Simulation summary

We ran scalar-relativistic CCSD(T) on a neutral C atom interacting with a neutral Tl atom in vacuum (lowest state found, referenced to the free atoms) (remark: not checked against measurements) and found that its interaction potential at an internuclear distance of 0.2 Å is 7675.8 eV, its interaction potential at an internuclear distance of 0.3 Å is 3130.4 eV, its interaction potential at an internuclear distance of 0.35 Å is 2117.6 eV, its interaction potential at an internuclear distance of 0.4 Å is 1482.6 eV, its interaction potential at an internuclear distance of 0.45 Å is 1071.9 eV and its interaction potential at an internuclear distance of 0.5 Å is 793.6 eV.

We ran scalar-relativistic ωB97M-V on a neutral Ar atom interacting with a neutral Ga atom in vacuum (lowest state found, referenced to the free atoms) (remark: not checked against measurements) and found that its interaction potential at an internuclear distance of 0.5 Å is 1086.2 eV, its interaction potential at an internuclear distance of 0.6 Å is 586.9 eV, its interaction potential at an internuclear distance of 0.7 Å is 336.8 eV, its interaction potential at an internuclear distance of 0.8 Å is 208.3 eV, its interaction potential at an internuclear distance of 0.9 Å is 136.2 eV and its interaction potential at an internuclear distance of 1 Å is 91.63 eV.

We ran scalar-relativistic LDA on a neutral F atom interacting with a neutral Rb atom in vacuum (lowest state found, referenced to the free atoms) (remark: not checked against measurements) and found that its interaction potential at an internuclear distance of 0.45 Å is 932.5 eV, its interaction potential at an internuclear distance of 0.5 Å is 694.6 eV, its interaction potential at an internuclear distance of 0.6 Å is 404.6 eV, its interaction potential at an internuclear distance of 0.7 Å is 236.7 eV, its interaction potential at an internuclear distance of 0.8 Å is 137.4 eV and its interaction potential at an internuclear distance of 0.9 Å is 80.35 eV.

We ran scalar-relativistic ωB97M-V on a neutral Si atom interacting with a neutral Zn atom in vacuum (lowest state found, referenced to the free atoms) (remark: not checked against measurements) and found that its interaction potential at an internuclear distance of 0.5 Å is 820.0 eV, its interaction potential at an internuclear distance of 0.6 Å is 480.3 eV, its interaction potential at an internuclear distance of 0.7 Å is 278.8 eV, its interaction potential at an internuclear distance of 0.8 Å is 162.0 eV, its interaction potential at an internuclear distance of 0.9 Å is 97.81 eV and its interaction potential at an internuclear distance of 1 Å is 61.76 eV.

When a neutral F atom interacting with a neutral Br atom in vacuum (lowest state found, referenced to the free atoms) is calculated with scalar-relativistic ωB97M-V (remark: not checked against measurements), the interaction potential at an internuclear distance of 0.45 Å is 878.9 eV, the interaction potential at an internuclear distance of 0.5 Å is 650.8 eV, the interaction potential at an internuclear distance of 0.6 Å is 378.0 eV, the interaction potential at an internuclear distance of 0.7 Å is 223.9 eV, the interaction potential at an internuclear distance of 0.8 Å is 129.6 eV and the interaction potential at an internuclear distance of 0.9 Å is 73.55 eV.

We ran scalar-relativistic PBE0 on an isolated pair of neutral Si and Au atoms (lowest electronic state found, relative to the separate atoms) (remark: not checked against measurements) and found that its interaction potential at an internuclear distance of 0.6 Å is 883.8 eV, its interaction potential at an internuclear distance of 0.7 Å is 525.6 eV, its interaction potential at an internuclear distance of 0.8 Å is 325.4 eV, its interaction potential at an internuclear distance of 0.9 Å is 203.2 eV, its interaction potential at an internuclear distance of 1 Å is 126.0 eV and its interaction potential at an internuclear distance of 1.1 Å is 78.50 eV.

When an isolated pair of neutral Br and Pd atoms (lowest electronic state found, relative to the separate atoms) is calculated with scalar-relativistic r²SCAN (remark: not checked against measurements), the interaction potential at an internuclear distance of 0.7 Å is 772.3 eV, the interaction potential at an internuclear distance of 0.8 Å is 476.5 eV, the interaction potential at an internuclear distance of 0.9 Å is 293.9 eV, the interaction potential at an internuclear distance of 1 Å is 179.7 eV, the interaction potential at an internuclear distance of 1.1 Å is 110.6 eV and the interaction potential at an internuclear distance of 1.2 Å is 68.55 eV.

When a neutral H atom interacting with a neutral Sc atom in vacuum (lowest state found, referenced to the free atoms) is calculated with scalar-relativistic ωB97M-V (remark: not checked against measurements), the interaction potential at an internuclear distance of 0.25 Å is 362.5 eV, the interaction potential at an internuclear distance of 0.3 Å is 252.2 eV, the interaction potential at an internuclear distance of 0.35 Å is 178.9 eV, the interaction potential at an internuclear distance of 0.4 Å is 128.7 eV, the interaction potential at an internuclear distance of 0.45 Å is 93.83 eV and the interaction potential at an internuclear distance of 0.5 Å is 69.30 eV.

We ran scalar-relativistic CCSD(T) on an isolated pair of neutral Zr and Tl atoms (lowest electronic state found, relative to the separate atoms) (remark: not checked against measurements; lacks spin-orbit coupling, which matters here; less sure, as one determinant describes the pair poorly) and found that its interaction potential at an internuclear distance of 2.2 Å is 1.776 eV and its interaction potential at an internuclear distance of 2.6 Å is -0.847 eV.

When a neutral Be atom interacting with a neutral Mn atom in vacuum (lowest state found, referenced to the free atoms) is calculated with scalar-relativistic ωB97M-V (remark: not checked against measurements), the interaction potential at an internuclear distance of 0.8 Å is 48.47 eV, the interaction potential at an internuclear distance of 0.9 Å is 29.28 eV, the interaction potential at an internuclear distance of 1 Å is 18.40 eV, the interaction potential at an internuclear distance of 1.1 Å is 12.11 eV, the interaction potential at an internuclear distance of 1.2 Å is 8.358 eV and the interaction potential at an internuclear distance of 1.3 Å is 5.996 eV.

When a neutral Ca atom interacting with a neutral Sc atom in vacuum (lowest state found, referenced to the free atoms) is calculated with scalar-relativistic CCSD(T) (remark: not checked against measurements), the interaction potential at an internuclear distance of 2.6 Å is 0.902 eV and the interaction potential at an internuclear distance of 2.8 Å is 0.716 eV.

We ran scalar-relativistic ωB97M-V on a neutral Mg atom interacting with a neutral Sn atom in vacuum (lowest state found, referenced to the free atoms) (remark: not checked against measurements) and found that its interaction potential at an internuclear distance of 1.8 Å is 5.335 eV, its interaction potential at an internuclear distance of 2 Å is 2.209 eV, its interaction potential at an internuclear distance of 2.2 Å is 0.552 eV and its interaction potential at an internuclear distance of 2.4 Å is -0.254 eV.

We ran scalar-relativistic ωB97M-V on an isolated pair of neutral He and Na atoms (lowest electronic state found, relative to the separate atoms) (remark: not checked against measurements) and found that its interaction potential at an internuclear distance of 0.05 Å is 4641.2 eV, its interaction potential at an internuclear distance of 0.07 Å is 2992.2 eV, its interaction potential at an internuclear distance of 0.1 Å is 1815.4 eV, its interaction potential at an internuclear distance of 0.125 Å is 1291.7 eV, its interaction potential at an internuclear distance of 0.15 Å is 956.4 eV and its interaction potential at an internuclear distance of 0.2 Å is 565.8 eV.

We ran scalar-relativistic PBE0 on an isolated pair of neutral Sb and Ta atoms (lowest electronic state found, relative to the separate atoms) (remark: not checked against measurements; lacks spin-orbit coupling, which matters here) and found that its interaction potential at an internuclear distance of 1.8 Å is 8.228 eV, its interaction potential at an internuclear distance of 2 Å is 1.094 eV, its interaction potential at an internuclear distance of 2.2 Å is -1.864 eV and its interaction potential at an internuclear distance of 2.4 Å is -2.760 eV.

When a neutral Sc atom interacting with a neutral Br atom in vacuum (lowest state found, referenced to the free atoms) is calculated with scalar-relativistic CCSD(T) (remark: not checked against measurements), the interaction potential at an internuclear distance of 2.2 Å is -3.591 eV.

We ran scalar-relativistic Hartree-Fock on a neutral Al atom interacting with a neutral Os atom in vacuum (lowest state found, referenced to the free atoms) (remark: not checked against measurements) and found that its interaction potential at an internuclear distance of 0.25 Å is 9280.5 eV, its interaction potential at an internuclear distance of 0.3 Å is 5913.9 eV, its interaction potential at an internuclear distance of 0.35 Å is 3966.5 eV, its interaction potential at an internuclear distance of 0.4 Å is 2766.2 eV, its interaction potential at an internuclear distance of 0.45 Å is 1973.3 eV and its interaction potential at an internuclear distance of 0.5 Å is 1426.9 eV.

When an isolated pair of neutral Cr and Tc atoms (lowest electronic state found, relative to the separate atoms) is calculated with scalar-relativistic LDA (remark: not checked against measurements), the interaction potential at an internuclear distance of 0.6 Å is 948.8 eV, the interaction potential at an internuclear distance of 0.7 Å is 519.4 eV, the interaction potential at an internuclear distance of 0.8 Å is 285.2 eV, the interaction potential at an internuclear distance of 0.9 Å is 160.3 eV, the interaction potential at an internuclear distance of 1 Å is 90.90 eV and the interaction potential at an internuclear distance of 1.1 Å is 50.59 eV.

We ran scalar-relativistic r²SCAN on a neutral Ni atom interacting with a neutral Br atom in vacuum (lowest state found, referenced to the free atoms) (remark: not checked against measurements) and found that its interaction potential at an internuclear distance of 1.2 Å is 36.35 eV, its interaction potential at an internuclear distance of 1.3 Å is 21.49 eV, its interaction potential at an internuclear distance of 1.4 Å is 12.02 eV, its interaction potential at an internuclear distance of 1.5 Å is 5.943 eV, its interaction potential at an internuclear distance of 1.6 Å is 2.056 eV and its interaction potential at an internuclear distance of 1.8 Å is -1.888 eV.

When an isolated pair of neutral C and Ti atoms (lowest electronic state found, relative to the separate atoms) is calculated with scalar-relativistic Hartree-Fock (remark: not checked against measurements), the interaction potential at an internuclear distance of 0.35 Å is 848.7 eV, the interaction potential at an internuclear distance of 0.4 Å is 613.3 eV, the interaction potential at an internuclear distance of 0.45 Å is 457.7 eV, the interaction potential at an internuclear distance of 0.5 Å is 346.8 eV, the interaction potential at an internuclear distance of 0.6 Å is 197.0 eV and the interaction potential at an internuclear distance of 0.7 Å is 110.0 eV.

When a neutral Ca atom interacting with a neutral Co atom in vacuum (lowest state found, referenced to the free atoms) is calculated with scalar-relativistic CCSD(T) (remark: not checked against measurements; less sure, as one determinant describes the pair poorly), the interaction potential at an internuclear distance of 1.5 Å is 4.750 eV, the interaction potential at an internuclear distance of 1.6 Å is 3.163 eV, the interaction potential at an internuclear distance of 1.8 Å is 1.499 eV and the interaction potential at an internuclear distance of 2 Å is 1.362 eV.

When a neutral Be atom interacting with a neutral Pd atom in vacuum (lowest state found, referenced to the free atoms) is calculated with scalar-relativistic PBE0 (remark: not checked against measurements), the interaction potential at an internuclear distance of 0.125 Å is 8471.6 eV, the interaction potential at an internuclear distance of 0.15 Å is 6138.5 eV, the interaction potential at an internuclear distance of 0.2 Å is 3621.6 eV, the interaction potential at an internuclear distance of 0.25 Å is 2336.7 eV, the interaction potential at an internuclear distance of 0.3 Å is 1553.8 eV and the interaction potential at an internuclear distance of 0.35 Å is 1058.5 eV.

When a neutral Ar atom interacting with a neutral Mo atom in vacuum (lowest state found, referenced to the free atoms) is calculated with scalar-relativistic LDA (remark: not checked against measurements), the interaction potential at an internuclear distance of 0.25 Å is 8130.5 eV, the interaction potential at an internuclear distance of 0.3 Å is 5363.7 eV, the interaction potential at an internuclear distance of 0.35 Å is 3738.2 eV, the interaction potential at an internuclear distance of 0.4 Å is 2608.5 eV, the interaction potential at an internuclear distance of 0.45 Å is 1859.0 eV and the interaction potential at an internuclear distance of 0.5 Å is 1367.1 eV.

We ran scalar-relativistic CCSD(T) on a neutral He atom interacting with a neutral As atom in vacuum (lowest state found, referenced to the free atoms) (remark: not checked against measurements) and found that its interaction potential at an internuclear distance of 0.07 Å is 8023.9 eV, its interaction potential at an internuclear distance of 0.1 Å is 4704.3 eV, its interaction potential at an internuclear distance of 0.125 Å is 3282.6 eV, its interaction potential at an internuclear distance of 0.15 Å is 2391.0 eV, its interaction potential at an internuclear distance of 0.2 Å is 1368.2 eV and its interaction potential at an internuclear distance of 0.25 Å is 842.9 eV.

When a neutral Ni atom interacting with a neutral Ge atom in vacuum (lowest state found, referenced to the free atoms) is calculated with scalar-relativistic PBE0 (remark: not checked against measurements), the interaction potential at an internuclear distance of 0.6 Å is 771.8 eV, the interaction potential at an internuclear distance of 0.7 Å is 451.9 eV, the interaction potential at an internuclear distance of 0.8 Å is 268.1 eV, the interaction potential at an internuclear distance of 0.9 Å is 161.5 eV, the interaction potential at an internuclear distance of 1 Å is 95.70 eV and the interaction potential at an internuclear distance of 1.1 Å is 57.02 eV.

We ran scalar-relativistic MP2 on a neutral Zn atom interacting with a neutral Lu atom in vacuum (lowest state found, referenced to the free atoms) (remark: not checked against measurements) and found that its interaction potential at an internuclear distance of 1.5 Å is 17.83 eV, its interaction potential at an internuclear distance of 1.6 Å is 12.28 eV, its interaction potential at an internuclear distance of 1.8 Å is 6.063 eV, its interaction potential at an internuclear distance of 2.2 Å is 1.377 eV, its interaction potential at an internuclear distance of 2.4 Å is 0.415 eV and its interaction potential at an internuclear distance of 2.6 Å is -0.027 eV.

We ran scalar-relativistic PBE0 on an isolated pair of neutral Si and Fe atoms (lowest electronic state found, relative to the separate atoms) (remark: not checked against measurements) and found that its interaction potential at an internuclear distance of 1.1 Å is 34.54 eV, its interaction potential at an internuclear distance of 1.2 Å is 21.52 eV, its interaction potential at an internuclear distance of 1.3 Å is 13.14 eV, its interaction potential at an internuclear distance of 1.4 Å is 7.734 eV, its interaction potential at an internuclear distance of 1.5 Å is 4.224 eV and its interaction potential at an internuclear distance of 1.6 Å is 1.755 eV.

We ran scalar-relativistic CCSD(T) on a neutral Si atom interacting with a neutral Pb atom in vacuum (lowest state found, referenced to the free atoms) (remark: not checked against measurements; lacks spin-orbit coupling, which matters here) and found that its interaction potential at an internuclear distance of 1.6 Å is 9.795 eV, its interaction potential at an internuclear distance of 1.8 Å is 2.811 eV, its interaction potential at an internuclear distance of 2 Å is -0.253 eV and its interaction potential at an internuclear distance of 2.2 Å is -1.755 eV.

When a neutral Sr atom interacting with a neutral Y atom in vacuum (lowest state found, referenced to the free atoms) is calculated with scalar-relativistic LDA (remark: not checked against measurements), the interaction potential at an internuclear distance of 0.3 Å is 9292.0 eV, the interaction potential at an internuclear distance of 0.35 Å is 6192.7 eV, the interaction potential at an internuclear distance of 0.4 Å is 4331.1 eV, the interaction potential at an internuclear distance of 0.45 Å is 3168.6 eV, the interaction potential at an internuclear distance of 0.5 Å is 2283.1 eV and the interaction potential at an internuclear distance of 0.6 Å is 1235.4 eV.

When an isolated pair of neutral Cd and Au atoms (lowest electronic state found, relative to the separate atoms) is calculated with scalar-relativistic PBE0 (remark: not checked against measurements), the interaction potential at an internuclear distance of 0.9 Å is 483.6 eV, the interaction potential at an internuclear distance of 1 Å is 308.4 eV, the interaction potential at an internuclear distance of 1.1 Å is 200.0 eV, the interaction potential at an internuclear distance of 1.2 Å is 130.9 eV, the interaction potential at an internuclear distance of 1.3 Å is 86.28 eV and the interaction potential at an internuclear distance of 1.4 Å is 56.71 eV.

When a neutral O atom interacting with a neutral Na atom in vacuum (lowest state found, referenced to the free atoms) is calculated with scalar-relativistic r²SCAN (remark: not checked against measurements), the interaction potential at an internuclear distance of 0.7 Å is 76.08 eV, the interaction potential at an internuclear distance of 0.8 Å is 46.97 eV, the interaction potential at an internuclear distance of 0.9 Å is 30.78 eV, the interaction potential at an internuclear distance of 1 Å is 21.06 eV, the interaction potential at an internuclear distance of 1.1 Å is 14.11 eV and the interaction potential at an internuclear distance of 1.2 Å is 8.305 eV.

We ran scalar-relativistic ωB97M-V on a neutral Se atom interacting with a neutral Rh atom in vacuum (lowest state found, referenced to the free atoms) (remark: not checked against measurements) and found that its interaction potential at an internuclear distance of 0.3 Å is 9457.8 eV, its interaction potential at an internuclear distance of 0.35 Å is 6316.1 eV, its interaction potential at an internuclear distance of 0.4 Å is 4431.8 eV, its interaction potential at an internuclear distance of 0.45 Å is 3192.6 eV, its interaction potential at an internuclear distance of 0.5 Å is 2270.4 eV and its interaction potential at an internuclear distance of 0.6 Å is 1221.0 eV.

When an isolated pair of neutral Co and Rb atoms (lowest electronic state found, relative to the separate atoms) is calculated with scalar-relativistic ωB97M-V (remark: not checked against measurements), the interaction potential at an internuclear distance of 1.2 Å is 41.43 eV, the interaction potential at an internuclear distance of 1.3 Å is 26.34 eV, the interaction potential at an internuclear distance of 1.4 Å is 16.83 eV, the interaction potential at an internuclear distance of 1.5 Å is 10.89 eV, the interaction potential at an internuclear distance of 1.6 Å is 7.253 eV and the interaction potential at an internuclear distance of 1.8 Å is 3.068 eV.